First-principles data

Q: What does r2SCAN give for intermetallic MgWIr<sub>2</sub> (P4/mmm)?
A: The unscreened plasma frequency is 6.78 eV, the Fermi-surface rms average of v<sub>F</sub> is 7.68 ×10⁵ m/s, the product of electrical resistivity ρ and carrier mean free path λ is 8.57 ×10⁻¹⁶ Ω m², the ω<sub>p</sub>,min is 6.61 eV, the highest plasma frequency ω<sub>p</sub> in any direction is 7.10 eV and the resistivity–mean free path product along the best axis is 8.10 ×10⁻¹⁶ Ω m².

Q: What does HSE06 give for the lithium strontium chromium nitride Li<sub>3</sub>SrCrN<sub>3</sub> (R-3)?
A: The theoretical electronic band gap is 1.82 eV.

Q: What does r2SCAN+rVV10 give for C<sub>10</sub>H<sub>12</sub>CuN<sub>4</sub>O<sub>6</sub>S<sub>2</sub> (P-1)?
A: The O–H nearest-neighbor distance is 0.98 angstrom, the N–H nearest-neighbor distance is 1.01 angstrom, the C–H nearest-neighbor distance is 1.08 angstrom, the C–O nearest-neighbor distance is 1.24 angstrom, the C–N nearest-neighbor distance is 1.33 angstrom and the NN C–C separation is 1.35 angstrom.

Q: What does r2SCAN give for the barium gold zinc germanide Ba<sub>2</sub>AuZn<sub>3</sub>Ge<sub>4</sub> (P-4m2)?
A: The average interband dielectric loss factor ε″ over the 800–2500 nm band is 31.

Task: estimate the r2SCAN result for Pt12Ga3Si (P4/mmm).
Answer: unscreened plasma frequency 3.25 eV, Fermi-surface rms average of v<sub>F</sub> 3.36 ×10⁵ m/s, product of electrical resistivity ρ and carrier mean free path λ 16.7 ×10⁻¹⁶ Ω m², ω<sub>p</sub>,min 3.22 eV, highest plasma frequency ω<sub>p</sub> in any direction 3.27 eV and resistivity–mean free path product along the best axis 16.1 ×10⁻¹⁶ Ω m²

Task: estimate the r2SCAN shifted to the HSE06 gap result for the strontium hafnium vanadium oxide SrHfV<sub>2</sub>O<sub>8</sub> (C2/m).
Answer: long-wavelength refractive index 1.94, high-frequency dielectric constant ε<sub>∞</sub> 3.75, refractive index at a wavelength of 589 nm 1.98, static electronic birefringence 0.063, refractive-index anisotropy at 589 nm 0.064 and V-number 27

Task: estimate the r2SCAN result for TiRuAs (Ima2).
Answer: C<sub>44</sub> 84.7 GPa, C<sub>55</sub> 63.7 GPa and C<sub>66</sub> 84.0 GPa

Task: estimate the r2SCAN+rVV10 result for KPbBiBr6 (P-31c).
Answer: effective mass of electrons 0.70 m_0

Q: What does r2SCAN+rVV10 give for Ca<sub>2</sub>Se<sub>4</sub>Si (Ama2)?
A: The average volume of calcium atoms by Bader partitioning is 14.6 Å3, the average volume of silicon atoms by Bader partitioning is 7.9 Å3 and the average volume of selenium atoms by Bader partitioning is 35.5 Å3.

Task: estimate the r2SCAN result for intermetallic Th<sub>6</sub>TcPb<sub>2</sub> (P-62m).
Answer: enthalpy of formation -0.31 eV atom⁻¹

Task: estimate the HSE06 result for the thallium lanthanum scandium sulfide Tl<sub>3</sub>La<sub>2</sub>ScS<sub>6</sub> (C2/m).
Answer: theoretical E<sub>g</sub> (direct) 2.46 eV, theoretical E<sub>gap</sub> with SO coupling 2.02 eV and theoretical direct band gap with SOC 2.31 eV

Q: What does r2SCAN give for the bismuth scandium sulfide BiSc<sub>6</sub>S<sub>4</sub> (Cmcm)?
A: The C<sub>11</sub> is 146 GPa, the C<sub>12</sub> is 73.3 GPa, the C<sub>13</sub> is 62.1 GPa, the C<sub>22</sub> is 125 GPa, the C<sub>23</sub> is 68.0 GPa and the C<sub>33</sub> is 144 GPa.

Q: What does r2SCAN give for NiRh6Ga (C2/m)?
A: The number of electrons in occupied 4p states per Ga atom is 2.2 and the Ga 4p-band center vs. E<sub>F</sub> (occupied states) is -4.16 eV.

Q: What does r2SCAN give for Ta4FeP (P4/mcc)?
A: The enthalpy of formation is -0.38 eV atom⁻¹.

Q: What does r2SCAN give for SrNi3Sn2 (P63/mmc)?
A: The unscreened plasma frequency is 4.45 eV, the Fermi-surface rms average of v<sub>F</sub> is 5.54 ×10⁵ m/s, the product of electrical resistivity ρ and carrier mean free path λ is 14.9 ×10⁻¹⁶ Ω m², the ω<sub>p</sub>,min is 1.43 eV, the highest plasma frequency ω<sub>p</sub> in any direction is 5.36 eV and the resistivity–mean free path product along the best axis is 10.5 ×10⁻¹⁶ Ω m².

Q: What does r2SCAN+U give for the strontium nickel fluoride SrNiF<sub>6</sub> (R-3)?
A: The basal-plane hole effective mass is 9.7 m_0 and the hole effective mass along the c axis is 4.6 m_0.